DFT results

orthorhombic Sc₆Mg₅In (Cmmm) by r2SCAN => elastic stiffness constant C11 121 GPa, elastic stiffness constant C12 -2.2 GPa, elastic stiffness constant C13 45.9 GPa, elastic stiffness constant C22 122 GPa, elastic stiffness constant C23 44.7 GPa, elastic stiffness constant C33 77.2 GPa
orthorhombic Y₁₂Co₅Sb (Immm) by r2SCAN (remark: metallic, and in good metals electrons carry most of the heat) => Pugh's ductility index (B/G) 1.81, longitudinal sound velocity v_L 4.23 km/s, speed of sound (transverse waves) 2.39 km/s, mean sound speed 2.65 km/s, Debye temp. 271 K, amorphous limit of the lattice thermal conductivity 0.59 W m-1 K-1
cubic YMg₁₆Al₁₂ (I-43m) by r2SCAN => density of states at the Fermi level 0.39 per eV per atom
rhombohedral KTlSr₂Cl₆ (R3) by r2SCAN+rVV10 => principal EFG component V_zz at the K site 0.88 ×10²¹ V/m², electric field gradient asymmetry η at the potassium nucleus 0.00, absolute value of the nuclear quadrupole coupling constant of potassium 1.29 MHz, highest nuclear quadrupole resonance frequency of potassium 0.643 MHz, principal EFG component V_zz at the Tl site 4.40 ×10²¹ V/m², electric field gradient asymmetry η at the thallium nucleus 0.00